Computed values

LaCo2 (P6/mmm)
functional: DFT (r2SCAN)
crystal density: 7.19 g/cm3
formation energy ΔE$_{cp}$ relative to the most competing phases: 52 meV/atom
atomization energy per atom: 4.46 eV per atom
density of states at the Fermi level: 0.28 per eV per atom

Rb$_2$FeSi$_3$O$_9$ (P-1)
functional: r2SCAN+U
crystal density: 3.74 g/cm3
formation energy ΔE$_{cp}$ relative to the most competing phases: 48 meV/atom

SrMgSiO$_4$ (Pnma)
functional: DFT (r2SCAN)
crystal density: 3.66 g/cm3
formation energy ΔE$_{cp}$ relative to the most competing phases: 35 meV/atom
atomization energy per atom: 5.95 eV per atom

Mg7Mo8O30(O2) (C2)
functional: r2SCAN+U
crystal density: 3.73 g/cm3
formation energy ΔE$_{cp}$ relative to the most competing phases: 47 meV/atom